Simulation summary

| Compound | Space group | System | Theory | Remark | Total energy with respect to the I-42m configuration with 100% unlike-atom pairs [meV per atom] |
|---|---|---|---|---|---|
| K2CdSiTe4 | Fmm2 | - | r2SCAN+SOC | doubtful: it includes the strain energy of another functional's geometry | 32.36 |
| tetragonal SnZnNa2Se4 | I-42m | I-42m order with 33% unlike pairs | PBEsol | - | 47.43 |